{"formula": "HfMg3Sc4", "sg": "P4/mmm", "xc": "r2SCAN", "E_f [eV per atom]": -0.01}